Simulation summary

Calculations on a vacancy on the silicon sublattice paired with a fluorine-for-carbon substitution (V_Si–F_C) in 4H-silicon carbide (4H polytype, charge -3, on the Si site with 4 C at 1.88 to 1.89 Å and the C site with 4 Si at 1.88 to 1.90 Å) with r2SCAN (remark: such values missed their lab check; the frozen core may make Si's shifts 10 to 20% too large) yield a Si 2p BE(defective) − BE(pristine), initial state only, single atom, higher-valued of 2 kinds of site at 3.1 Å from the defect centre of -1.50 eV, an initial-state Si 2p core-level binding energy shift relative to the pristine crystal for an atom 3.5 Å from the defect center of -1.57 eV, a Si 2p ΔBE (initial state, defective minus perfect crystal, 2-atom average at 3.6 Å from the defect center) of -1.54 eV and an initial-state Si 2p core-level binding energy shift relative to the pristine crystal for an atom 3.8 Å from the defect center of -1.45 eV.